Calculated properties

rhombohedral CsK2InCl6 (space group R3, #146)
functional: r2SCAN+rVV10+SOC
atomic volume: 33.5 Å^3/atom